First-principles data

Ge2SiN4 (space group I-42d) (+1% equibiaxial strain in (001)) was studied in MACE-MPA-0 (machine-learned potential), where its strain energy equals 1.970 meV per atom and its mean in-plane stress (negative in compression) equals 2.914 GPa.
Within r²SCAN, GePb3C3Sn (space group Pmm2) (-1.5% uniaxial strain along [100]) (remark: doubtful) is found to have a strain energy of 1.831 meV per atom.
Al7P3As2Sb2 (space group R3m) (-3% equibiaxial strain in (0001)) was studied in r²SCAN, where its strain energy equals 22.79 meV per atom and its mean in-plane stress (negative in compression) equals -5.394 GPa.
TaNb3Se8 (space group P2/m) (uniaxial strain ε = +1.5% along [100]) was studied in MACE-MPA-0 (machine-learned potential), where its strain energy equals 0.647 meV per atom and its uniaxial stress (+ tensile, − compressive) equals 0.558 GPa.
NaLiS2 (space group P6_3/mmc) ((0001) biaxial strain, ε∥ = +3%, ε⊥ = 0) was studied in revTPSS, where its strain energy equals 7.990 meV per atom and its mean in-plane stress (negative in compression) equals 2.244 GPa.
Within r²SCAN, hcp cobalt (+1.6% equibiaxial strain in (0001)) (remark: doubtful) is found to have a strain energy of 7.917 meV per atom.
Ge4SSe3 (space group Pm) (+3.6% uniaxial strain along [100]) was studied in LDA, where its strain energy equals 2.054 meV per atom and its uniaxial stress (+ tensile, − compressive) equals 0.961 GPa.
CuAu-ordered Ga2SbAs (+0.5% equibiaxial strain in (001)) was studied in RPBE+SOC, where its strain energy equals 0.356 meV per atom and its mean in-plane stress (negative in compression) equals 0.408 GPa.
Within PBE, NaLiO8Cl2 (space group Amm2) (-1.2% equibiaxial strain in (100)) is found to have a strain energy of 1.035 meV per atom and a mean in-plane stress (negative in compression) of -0.568 GPa.
Within EAM (force field), Co3Pd4Ni3 (space group Cm) (uniaxial strain ε = -1.6% along [100]) is found to have a strain energy of 0.841 meV per atom and a uniaxial stress (+ tensile, − compressive) of -1.279 GPa.
Bi2FeAlO6 (space group R3) (+2.4% [1-100] uniaxial strain, lateral dimensions fixed) was studied in SevenNet-0 (machine-learned potential) (remark: not the ground state), where its strain energy equals 3.693 meV per atom and its uniaxial stress (+ tensile, − compressive) equals 4.140 GPa.
NaInSe2 (space group R-3m) (uniaxial strain ε = +1.2% along [1-100]) was studied in PET-OMat-S+D3(BJ) (machine-learned potential), where its strain energy equals 0.726 meV per atom and its uniaxial stress (+ tensile, − compressive) equals 0.823 GPa.